First-principles data

formula, system, method, remark, segregation energy from its most stable site in bulk Ir (negative if bound) (most stable site) [eV]
P at the Σ5 (310)[001] symmetric tilt grain boundary in fcc Ir, GB solute coverage = 1.07 atoms nm⁻², PBEsol, the same calculation in r2SCAN missed its lab check, -2.26